Crystal  Space group  System  Functional  Remark  Approximate Ti share of the projected DOS at the Fermi level [%]  Approximate Al share of the projected DOS at the Fermi level [%]
titanium aluminide (TiAl)  P4/mmm  randomly distributed Al vacancies, c = 11.8/100 per lattice site, or 24% relative to Al sites only  r2SCAN on PBEsol geometries  the lattice partly rebuilt itself on relaxing; a cell changed shape, which a film might not allow  98  2